Q: What does r²SCAN+rVV10 with HSE06 band edges give for P-31m Ta2N(0001) on P41212 TeO2(100) (remark: this method failed a lab check: a barrier's change between two metals on one substrate)?
A: The electron barrier is 1.20 eV and the hole barrier is 2.93 eV.

Q: What does r²SCAN+rVV10 with HSE06 band edges give for the tetragonal MgSiAs2 (001)/tetragonal AlInAs2 (001) [zincblende (100)] heterojunction, coincidence cell 2 (remark: not checked against measurements)?
A: The valence offset (film less substrate) is -0.17 eV and the conduction offset (film less substrate) is 0.18 eV.

Q: What does r2SCAN meta-GGA give for a RuB2 contact on 3C-SiC (001)?
A: The interface energy is 2.40 J/m².

Task: estimate the r²SCAN with hybrid band edges result for amorphous In0.6Ti0.4O1.7 on GaN (remark: a learned potential made the glass).
Answer: hole barrier 1.047 eV

Task: estimate the r²SCAN with HSE06 band edges result for crystalline IrRe on amorphous HfO2 (remark: a learned potential made the glass; doubtful).
Answer: hole barrier 3.367 eV

Task: estimate the r²SCAN+rVV10 result for tetragonal ThOTe (001) covered by tetragonal Ti5Si4 (001).
Answer: shortest distance across 2.69 Å and interface dipole -1.12 eV

Task: estimate the r2SCAN meta-GGA result for a NbC contact on diamond (001).
Answer: interface energy 4.98 J/m²

Task: estimate the r²SCAN+rVV10 result for P6/mmm AlB2(0001) on Fm-3m LaSb(100).
Answer: work of separation 1.61 J/m², shortest distance across 2.41 Å and contact potential 2.09 eV